Computed values

An O atom (bonded to 2 In and 1 Ga; to 2 In, 1 Ga and 1 Zn without the defect; 1.72 Å from the defect) at interstitial H (charge +1; as a hydroxyl; nearest metals In at 2.6 Å, Ga at 2.6 Å, In at 2.7 Å, In at 3.1 Å and In at 3.2 Å) in amorphous In-Ga-Zn oxide (In:Ga:Zn = 2:1:3) was studied in r2SCAN (remark: not checked against measurements; a learned potential made the glass; includes a lasting rearrangement of the glass; without the cell's charged background, about 0.2 eV higher per unit of positive charge; with the core hole its sign may differ), where its initial-state O 1s binding-energy shift (relative to its element's mean in the defect-free film) equals 0.18 eV and its initial-state O 1s binding-energy shift (relative to the same atom without the defect) equals -0.33 eV.